According to r2SCAN, BeGa2Se4 (I-42m, #121) has a density of 4.90 g/cm³, an E_compound − E_competing phases of -10 meV per atom and a cohesive energy of 3.58 eV atom⁻¹. At the r²SCAN+rVV10 level, LaSe2Tl (R-3m, #166) shows a density of 6.57 g/cm³, an E_compound − E_competing phases of -4 meV per atom and a cohesive energy of 4.64 eV atom⁻¹. Measurements on Cs2HfCl6 (Fm-3m) find a density of 3.9 g/cm³ (single crystal). According to r²SCAN+rVV10, vacancy-ordered double perovskite cesium hexachlorohafnate has a density of 4.00 g/cm³, an E_compound − E_competing phases of -76 meV per atom and a cohesive energy of 4.20 eV atom⁻¹. As measured, AgGaSe2 (I-42d) has a density of 5.7 g/cm³ (chalcopyrite, 298 K) and a cohesive energy of 3.651 eV per atom (mass spectrometry). At the r2SCAN level, chalcopyrite silver gallium diselenide shows a density of 5.60 g/cm³, an E_compound − E_competing phases of -39 meV per atom and a cohesive energy of 3.23 eV atom⁻¹. At the r²SCAN+rVV10 level, AgIIn2Se3 (Cm, #8) shows a density of 5.46 g/cm³, an E_compound − E_competing phases of 10 meV per atom and a cohesive energy of 3.13 eV atom⁻¹. Measurements on ZnGa2Se4 (I-4) find a density of 5.1 g/cm³. According to r2SCAN, defect stannite zinc gallium selenide has a density of 5.14 g/cm³, an E_compound − E_competing phases of 8 meV per atom and a cohesive energy of 3.23 eV atom⁻¹. At the r²SCAN+rVV10 level, LuInSe2 (R-3m) shows a density of 6.91 g/cm³, an E_compound − E_competing phases of 38 meV per atom and a cohesive energy of 4.59 eV atom⁻¹. According to r²SCAN+rVV10, BrSbSr2 (R-3m, #166) has a density of 4.33 g/cm³, an E_compound − E_competing phases of 45 meV per atom and a cohesive energy of 3.74 eV atom⁻¹. At the r²SCAN+rVV10 level, ClSbSr2 (R-3m, #166) shows a density of 4.07 g/cm³, an E_compound − E_competing phases of 110 meV per atom and a cohesive energy of 3.83 eV atom⁻¹. At the r2SCAN level, CaCu2Sn2 (I4/mmm, #139) shows a density of 6.29 g/cm³, a cohesive energy of 3.58 eV atom⁻¹ and a total density of states (TDOS) at EF of 0.311 per eV per atom. At the r²SCAN+rVV10 level, AgIIn2S3 (Cm, #8) shows a density of 4.82 g/cm³, an E_compound − E_competing phases of 48 meV per atom and a cohesive energy of 3.33 eV atom⁻¹. As measured, MgIn2S4 (spinel, Fd-3m) has a density of 4.132 g/cm³ (X-ray density). According to r2SCAN, MgIn2S4 (magnesium indium sulfide) (I-42m, #121) has a density of 3.57 g/cm³, an E_compound − E_competing phases of 42 meV per atom and a cohesive energy of 3.62 eV atom⁻¹.